Simulation summary

When P migration by the interstitial mechanism in Ru in P63/mmc (in the fastest direction, along [001]) is calculated with PBEsol + harmonic transition-state theory on rescaled r2SCAN geometries and vibrations (remark: not checked against measurements; the small cell strains the interstitial, raising its energy; the small cell strains the saddle, raising its energy; most of the impurity would be trapped at vacancies, so a measured diffusivity would be lower), the log₁₀ D (D in m²/s) at 100 °C is -19.2, the log₁₀ D (D in m²/s) at 400 °C is -13.5, the log₁₀ D (D in m²/s) at 800 °C is -10.8, the activation energy for diffusion from the Arrhenius slope at 400 °C is 0.95 eV and the log₁₀[D₀/(m² s⁻¹)] at 400 °C is -6.4. We ran RPBE + harmonic transition-state theory on rescaled r2SCAN geometries and vibrations on helium diffusing interstitially in hexagonal tantalum nitride TaN in #187 (along the [001] axis of maximum diffusivity) (remark: not checked against measurements; most of the impurity would be trapped at vacancies, so a measured diffusivity would be lower) and found that its log₁₀ D (D in m²/s) at 100 °C is -20.5, its log₁₀ D (D in m²/s) at 400 °C is -14.0, its log₁₀ D (D in m²/s) at 800 °C is -11.0, its activation energy for diffusion from the Arrhenius slope at 400 °C is 1.08 eV and its log₁₀[D₀/(m² s⁻¹)] at 400 °C is -6.0. We ran PBEsol + harmonic transition-state theory on rescaled r2SCAN geometries and vibrations on carbon diffusing interstitially in tetragonal titanium nitride Ti2N in #136 (C on the N site with that atom kicked out in the ground state, along the fastest diffusion direction, [001]) (remark: not checked against measurements; the lowest interstitial has a host atom off its site, which may take a high barrier to reach; in the undisturbed crystal it would dissolve less, bind to vacancies much more strongly and perhaps move faster; reaching this path from the most stable site may cost more) and found that its log₁₀ D (D in m²/s) at 100 °C is -18.6, its log₁₀ D (D in m²/s) at 400 °C is -13.6, its log₁₀ D (D in m²/s) at 800 °C is -11.3, its activation energy for diffusion from the Arrhenius slope at 400 °C is 0.84 eV and its log₁₀[D₀/(m² s⁻¹)] at 400 °C is -7.3. When one oxygen atom introduced into the amorphous TiN structure (ensemble average over cells, tunneling effects ignored) is calculated with r2SCAN + harmonic transition-state theory (remark: not checked against measurements; a most stable site has a host atom moved to another place, and a lower one may have been missed; leaves out a cell with no converged saddle; for H in metallic glasses such barriers are mostly above the measured ones; a learned potential made the glass; may be off by several orders of magnitude), the log₁₀(D/m² s⁻¹) at 25 °C is -65.8, the log₁₀(D/m² s⁻¹) at 100 °C is -54.0 and the log₁₀(D/m² s⁻¹) at 400 °C is -33.0. We ran r2SCAN + harmonic transition-state theory on sulfur diffusing interstitially in cubic Mo in #229 (remark: not checked against measurements; the barrier differs much at the rougher settings that chose the path; most of the impurity would be trapped at vacancies, so a measured diffusivity would be lower) and found that its log₁₀ D (D in m²/s) at 100 °C is -10.9, its log₁₀ D (D in m²/s) at 400 °C is -9.3, its log₁₀ D (D in m²/s) at 800 °C is -8.6, its activation energy for diffusion from the Arrhenius slope at 400 °C is 0.26 eV and its log₁₀[D₀/(m² s⁻¹)] at 400 °C is -7.4. When one chlorine atom introduced into the amorphous Ti35Si22N43 structure (ensemble average over cells, tunneling effects ignored) is calculated with PBEsol + harmonic transition-state theory on rescaled r2SCAN geometries and vibrations (remark: not checked against measurements; a most stable site has a host atom moved to another place, and a lower one may have been missed; mostly host atoms move at a saddle, so the prefactor is poor; the glass itself settled at a site, which makes this unsure; the chain of hops may not join up in DFT; for H in metallic glasses such barriers are mostly above the measured ones; a learned potential made the glass; may be off by several orders of magnitude), the log₁₀(D/m² s⁻¹) at 25 °C is -64.4, the log₁₀(D/m² s⁻¹) at 100 °C is -52.8 and the log₁₀(D/m² s⁻¹) at 400 °C is -32.4. We ran PBEsol + harmonic transition-state theory on rescaled r2SCAN geometries and vibrations on hydrogen diffusing interstitially in trigonal tungsten carbide W2C in #162 ([001] direction, where diffusion is slowest, tunnelling not included) (remark: not checked against measurements; most of the impurity would be trapped at vacancies, so a measured diffusivity would be lower; reaching this path from the most stable site may cost more) and found that its log₁₀ D (D in m²/s) at 100 °C is -21.1, its log₁₀ D (D in m²/s) at 400 °C is -14.6, its log₁₀ D (D in m²/s) at 800 °C is -11.7, its activation energy for diffusion from the Arrhenius slope at 400 °C is 1.06 eV and its log₁₀[D₀/(m² s⁻¹)] at 400 °C is -6.6. When hydrogen diffusing interstitially in cubic Al3Sc intermetallic in #221 (excl. tunneling effects) is calculated with PBEsol + harmonic transition-state theory on rescaled r2SCAN geometries and vibrations (remark: not checked against measurements), the log₁₀ D (D in m²/s) at 100 °C is -9.6, the log₁₀ D (D in m²/s) at 400 °C is -8.3, the log₁₀ D (D in m²/s) at 800 °C is -7.7, the activation energy for diffusion from the Arrhenius slope at 400 °C is 0.21 eV and the log₁₀[D₀/(m² s⁻¹)] at 400 °C is -6.7. We ran r2SCAN + harmonic transition-state theory on an extra O atom in amorphous Ti42Si8N50 (mean over cells, no tunneling) (remark: not checked against measurements; a saddle's energy may be too low, if the glass itself settled; for H in metallic glasses such barriers are mostly above the measured ones; a learned potential made the glass; may be off by several orders of magnitude) and found that its log₁₀(D/m² s⁻¹) at 25 °C is -53.9, its log₁₀(D/m² s⁻¹) at 100 °C is -44.4 and its log₁₀(D/m² s⁻¹) at 400 °C is -27.5. When hydrogen diffusing interstitially in trigonal Ni2Al3 intermetallic in #164 (slowest diffusion direction, almost isotropic, tunneling neglected) is calculated with r2SCAN+rVV10 + harmonic transition-state theory on rescaled r2SCAN geometries and vibrations (remark: not checked against measurements), the log₁₀ D (D in m²/s) at 100 °C is -14.7, the log₁₀ D (D in m²/s) at 400 °C is -10.7, the log₁₀ D (D in m²/s) at 800 °C is -9.0, the activation energy for diffusion from the Arrhenius slope at 400 °C is 0.65 eV and the log₁₀[D₀/(m² s⁻¹)] at 400 °C is -5.9. When chlorine diffusing interstitially in cubic ruthenium silicide RuSi in #221 is calculated with RPBE + harmonic transition-state theory on rescaled r2SCAN geometries and vibrations (remark: not checked against measurements; the small cell strains the interstitial, raising its energy; the small cell strains the saddle, raising its energy; most of the impurity would be trapped at vacancies, so a measured diffusivity would be lower), the log₁₀ D (D in m²/s) at 100 °C is -14.9, the log₁₀ D (D in m²/s) at 400 °C is -11.2, the log₁₀ D (D in m²/s) at 800 °C is -9.5, the activation energy for diffusion from the Arrhenius slope at 400 °C is 0.61 eV and the log₁₀[D₀/(m² s⁻¹)] at 400 °C is -6.6. We ran r2SCAN+rVV10 + harmonic transition-state theory on rescaled r2SCAN geometries and vibrations on argon diffusing interstitially in tetragonal CuAl2 intermetallic in #140 (in the (001) plane, where transport is slowest) (remark: not checked against measurements; the small cell strains the interstitial, raising its energy; the small cell strains the saddle, raising its energy; one saddle of the network is mostly a move of host atoms, with an assumed prefactor; most of the impurity would be trapped at vacancies, so a measured diffusivity would be lower) and found that its log₁₀ D (D in m²/s) at 100 °C is -32.9, its log₁₀ D (D in m²/s) at 400 °C is -21.2, its log₁₀ D (D in m²/s) at 800 °C is -15.8, its activation energy for diffusion from the Arrhenius slope at 400 °C is 1.95 eV and its log₁₀[D₀/(m² s⁻¹)] at 400 °C is -6.6. We ran r2SCAN + harmonic transition-state theory on H migration by the interstitial mechanism in RhSi in Pnma (no tunneling, in the fastest direction, nearly isotropic) (remark: not checked against measurements) and found that its log₁₀ D (D in m²/s) at 100 °C is -12.2, its log₁₀ D (D in m²/s) at 400 °C is -9.4, its log₁₀ D (D in m²/s) at 800 °C is -8.3, its activation energy for diffusion from the Arrhenius slope at 400 °C is 0.44 eV and its log₁₀[D₀/(m² s⁻¹)] at 400 °C is -6.1. When F migration by the interstitial mechanism in TiSi2 in Cmcm (in the fastest direction, along [001]) is calculated with r2SCAN+rVV10 + harmonic transition-state theory on rescaled r2SCAN geometries and vibrations (remark: not checked against measurements; most of the impurity would be trapped at vacancies, so a measured diffusivity would be lower), the log₁₀ D (D in m²/s) at 100 °C is -12.3, the log₁₀ D (D in m²/s) at 400 °C is -9.9, the log₁₀ D (D in m²/s) at 800 °C is -8.7, the activation energy for diffusion from the Arrhenius slope at 400 °C is 0.41 eV and the log₁₀[D₀/(m² s⁻¹)] at 400 °C is -6.8. We ran r2SCAN + harmonic transition-state theory on fluorine diffusing interstitially in cubic Ir in #225 (remark: not checked against measurements; most of the impurity would be trapped at vacancies, so a measured diffusivity would be lower) and found that its log₁₀ D (D in m²/s) at 100 °C is -27.3, its log₁₀ D (D in m²/s) at 400 °C is -17.8, its log₁₀ D (D in m²/s) at 800 °C is -13.4, its activation energy for diffusion from the Arrhenius slope at 400 °C is 1.58 eV and its log₁₀[D₀/(m² s⁻¹)] at 400 °C is -6.0. When O migration by the interstitial mechanism in Co in Fm-3m (ferromagnetic) is calculated with PBEsol + harmonic transition-state theory on rescaled RPBE geometries and vibrations (remark: the same calculation in RPBE missed its lab check on diffusivities), the log₁₀ D (D in m²/s) at 100 °C is -21.8, the log₁₀ D (D in m²/s) at 400 °C is -14.9, the log₁₀ D (D in m²/s) at 800 °C is -11.8, the activation energy for diffusion from the Arrhenius slope at 400 °C is 1.14 eV and the log₁₀[D₀/(m² s⁻¹)] at 400 °C is -6.4.